We ran r2SCAN ΔSCF on r2SCAN+rVV10 geometries on a Si atom (bonded to 4 F, and to N of the surface) of intact adsorbed SiF4 on β-Si3N4 (0001) facet functionalized with NH2 at 6.0/nm² and NH at 6.0/nm² (θ = 0.67 nm⁻²) (remark: its lab check passed, but had no case like this) and found that its binding energy Eb of the silicon 2p3/2 level with respect to the vacuum level of the surface without adsorbates (calibrated to one measured line) is 107.74 eV, its Si 2p3/2 relative binding energy (substrate line set to zero) is 3.07 eV, its Si 2p3/2 BE shift from the substrate line (initial-state part only) is 1.76 eV and its final-state contribution to the Si 2p3/2 core-level shift relative to the substrate peak is 1.31 eV. When the reaction TiBr4(g) + 4 SiH3N(CH3)2(g) → TiSi2(s) + 4 CH3NCH2(g) + 2 SiBr2(g) + 8 H2(g) is calculated with CCSD(T) with measured sublimation enthalpies and rev-vdW-DF2's formation energy of the solid, the reaction enthalpy at 298 K is 7.55 eV. When gaseous Ta(NEt2)⁺ (quartet, rearranged, cation of: (diethylamido)tantalum) is calculated with ωB97M-V//ωB97X-D3(BJ) (remark: the doublet is spin-contaminated, so the true gap may differ much; a ground state's spin is unsure), the ΔE_elec (doublet − quartet) is 0.05 eV. We ran HISS on a rhenium dopant on a zirconium site in monoclinic zirconia [P21/c, #14] (overall spin moment 0 μB when the defect charge is +3, 1 μB when it is +2) (remark: such values missed their lab check) and found that its ΔE_rel at q = +3, initial geometry q = +2 is 0.95 eV, its Huang–Rhys factor for lattice relaxation after the charge-state change +2 → +3, evaluated in charge state +3 is 18, its ħΩ (charge +3, +3/+2 configuration coordinate) is 45 meV, its ΔE_rel at q = +2, initial geometry q = +3 is 1.03 eV, its Huang–Rhys factor for lattice relaxation after the charge-state change +3 → +2, evaluated in charge state +2 is 20 and its ħΩ (charge +2, +3/+2 configuration coordinate) is 45 meV. We ran ωB97M(2)//ωB97M-V on the gas-phase reaction Ta(OtBu)5 → Ta(OH)(OtBu)4 + Me2C=CH2 (remark: not checked against measurements) and found that its ΔH‡_298K for a single step is 200.3 kJ/mol. When the aqueous half-reaction [CrO2F2] + 2 H2O + 3 H⁺ + 3 e⁻ ⇌ [CrF2(OH)(H2O)3] is calculated with r2SCAN-D4/SMD//B3LYP-D4 with no outer waters (remark: the same calculation in ωB97M-V/SMD missed its lab check; the method's mean absolute error on like measurements is 0.26 V), the standard potential E° vs. SHE is 1.03 V. We ran RPBE on cluster of 2 Ir atoms on Co(0001) (most stable isomer not lying flat on the surface) and found that its r_min(Ir-Ir) within the cluster is 2.27 Å, its d_min to surface Co is 2.36 Å, its overall charge state of the cluster from Bader charge analysis is -0.42 e, its net Hirshfeld spin moment of the cluster is 1.3 Bohr magnetons and its E_adh (vs. isolated cluster at its as-adsorbed geometry, positive if bound) is 3.70 eV. When the gas-phase ion-pair formation e⁻ + RhHF2 → RhF2⁺ + H⁻ + e⁻ is calculated with ωB97M-V//ωB97X-D3(BJ) (remark: not checked against measurements), the thermochemical threshold Eth(0 K) is 12.01 eV. When an O atom (bonded to 3 In and 1 Zn; 2.75 Å from the defect) at an O vacancy holding two H (charge 0; as two H on metals; the missing O was bonded to 3 In and 1 Zn; nearest metals In at 2.0 Å, In at 2.5 Å, Zn at 2.5 Å, In at 2.7 Å and In at 2.8 Å) in a-InGaZnO (In:Ga:Zn = 5:1:3) is calculated with HSE06 on r2SCAN geometries (remark: such values missed their lab check; a learned potential made the glass; includes a lasting rearrangement of the glass), the C_Q(¹⁷O) is 3.18 MHz. When the initial uptake of (2,4-dimethylpentadienyl)(ethylcyclopentadienyl)ruthenium after the inhibitor aniline (100 Pa; a layer with a one-molecule gap in each cell wherever it stays) on bare Ru(0001) surface relative to amorphous SiO2 with 4.1 OH nm⁻² (10 Pa precursor partial pressure) is calculated with transition-state theory on optB88-vdW//r2SCAN+rVV10 (no better than guessing on published processes) (remark: r2SCAN+rVV10 missed its lab check on sticking probabilities; first steps on ideal surfaces, not a film's selectivity; one patch of a glass that a learned potential made; the limits are for a further step that takes 1 s or no time; the slab has a lower form; this approach missed its lab check on selectivity; uptake on Ru(0001) may be too high; uptake on SiO2 is rough), the log10 uptake-rate ratio, Ru(0001) over SiO2, at 150 °C (lower bound) is 0.0 and the log10(uptake rate on Ru(0001) / uptake rate on SiO2) at 150 °C, upper limit is 4.3. We ran optB88-vdW//r2SCAN+rVV10 on the reaction [C2H3O2]H* + HfCl4 → [C2H3O2]HfCl3* + HCl at a full inhibitor layer of acetic acid (bound by AcOH + OH* → C2H3O2* + H2O; 3.9 per nm²) on amorphous Ta2O5 with 4.7 OH per nm² (1.27 nm² cell) (remark: not checked against measurements; one patch of a glass that a learned potential made; the slab has a lower form) and found that its reaction energy from the separated reactants to the adsorbed products is -0.85 eV and its reaction energy between isolated reactants and isolated products is -0.55 eV. We ran r2SCAN with semicore states on an O atom (bonded to 2 Ga and 1 Zn at 1.83 to 1.87 Å) in a-InGaZnO (In:Ga:Zn = 1:1:2) (pristine structure from quench run 2) (remark: such values missed their lab check; a learned potential made the glass) and found that its C_Q(¹⁷O) is 5.41 MHz. When an arsenic dopant on a silicon site complexed with a carbon dopant on an oxygen site in alpha-quartz silica [P3221, #154] (defect charge 0, electron spin 1/2, point symmetry ~C1) is calculated with r2SCAN on HSE06 geometries, the integrated spin density summed over all As sites is 0.02 electrons, the integrated spin density summed over all C sites is 0.72 electrons, the integrated spin density summed over all O sites is 0.22 electrons and the integrated spin density summed over all Si sites is 0.04 electrons. When dissociation of adsorbed CH3NC(CH3)N into CH3NC(CH2)N* and H* on Al-terminated RuAl(100) is calculated with rev-vdW-DF2 (remark: this method missed its lab check; the program warned about an electronic state), the activation energy from the adsorbed reactant is 1.26 eV. When Ru(chd)(CO)3 adsorbed on Ru(0001) precovered with 5.0 O per nm² (1.59 nm² cell, chd: 1,3-cyclohexadiene) is calculated with rev-vdW-DF2, the d_min(Ru_ads-Ru_surf) is 2.75 Å, the shortest C–Ru bond length between adsorbate and surface is 2.15 Å, the shortest O–Ru bond length between adsorbate and surface is 2.14 Å, the d_max(Ru-C) within the adsorbate is 2.26 Å, the d_max(C-C) within the adsorbate is 1.54 Å and the r(C–O) within the adsorbate is 1.25 Å. We ran LAK on r2SCAN geometries on an O atom (bonded to 1 In, 1 Ga and 1 Zn; 2.72 Å from the defect) at interstitial H (charge -1; as H on metal; nearest metals Ga at 1.7 Å, Zn at 1.8 Å, Ga at 2.2 Å, Ga at 2.6 Å and In at 3.5 Å) in a-InGaZnO (In:Ga:Zn = 1:3:6) (remark: such values missed their lab check; a learned potential made the glass; usually not the lowest form at this charge; the sign means little, as η is near 1) and found that its C_Q(¹⁷O) is 4.38 MHz.